DFT results

crystal	space group	system	functional	computed lowest direct band-gap energy E_dir [eV]
C₂₀H₁₇ClN₂O₄	P1	at 8 gigapascals	SCAN	3.208
potassium chloroaurate	P2₁/c	-	HSE06@PBE	2.751